Computed values

r2SCAN run on rhombohedral Co5Al4Ge [R-3m] finished: magnetic moment per atom = 0.0 Bohr magnetons per atom
r²SCANh run on triclinic BaY2(TeO3)4 [P-1] finished: magnetic moment per atom = 0.0 Bohr magnetons per atom
HSE06 run on orthorhombic CaTi2SnO6 [Pmm2] finished: magnetic moment per atom = 0.0 Bohr magnetons per atom
PBEsol run on Ti2AlC MAX phase [P63/mmc] finished: magnetic moment per atom = 0.0 Bohr magnetons per atom
r²SCAN+rVV10 run on triclinic ordered Hf0.25Zr0.75O2 [P1] finished: magnetic moment per atom = 0.0 Bohr magnetons per atom
HSE06 run on cubic BaLa2O4 [Fd-3m] finished: magnetic moment per atom = 0.0 Bohr magnetons per atom
r2SCAN run on aluminate sodalite Ca4Al6O12Te finished: magnetic moment per atom = 0.0 Bohr magnetons per atom
PBE0 run on tetragonal CsPbLaF6 [I4mm] finished: magnetic moment per atom = 0.0 Bohr magnetons per atom
r2SCAN run on tetragonal LaPd4In2 [I4/mmm] finished: magnetic moment per atom = 0.0 Bohr magnetons per atom
vdW-DF3-opt2 run on zinc-blende AlP [F-43m] finished: magnetic moment per atom = 0.0 Bohr magnetons per atom